Calculated properties

wurtzite GaN (P63mc), Mn on Ga's site next to a vacancy of N, charge +1, spin 2, about Cs symmetry, nucleus: Ga with 3 N at 1.93 to 1.95 Å, 3.26 Å from the atom with the most spin, mean of 2 alike by r2SCAN on HSE06 geometries (remark: the isotropic part lacks core polarization; in a test radical the isotropic part was over 25% off the all-electron value) => isotropic hf interaction constant a of ⁶⁹Ga 22.0 MHz, Ga-69 dipolar hyperfine constant A_dip (A∥ = A_iso + 2A_dip) 1.64 MHz
beta-Ga2O3, aluminum on the gallium site complexed with lithium on the gallium site, charge -1, spin 1/2, on the Ga site with 4 O at a mean 1.84 Å and the Ga site with 6 O at a mean 2.00 Å, about C1 symmetry, nucleus: Ga with 6 O at 1.93 to 2.09 Å, 2.01 Å from the atom with the most spin by PBEsol on HSE06 geometries (remark: the isotropic part lacks core polarization) => isotropic hf interaction constant a of ⁶⁹Ga -67.2 MHz, Ga-69 dipolar hyperfine constant A_dip (A∥ = A_iso + 2A_dip) -0.74 MHz